- cubic In2O3, C dopant on an O site paired with a Ga dopant on an In site, charge +3, spin 1/2, on the In site with 6 O at a mean 2.19 Å, about C1 symmetry, nucleus: In with 5 O at 2.06 to 2.17 Å, 3.53 Å from the atom with the most spin: DD-PBE0 on HSE06 geometries (remark: probably depends on the cell's size; the isotropic part lacks core polarization) ¹¹⁵In isotropic hyperfine constant 600 MHz, axial hyperfine parameter b for indium-115 (with A∥ = a + 2b) 6.65 MHz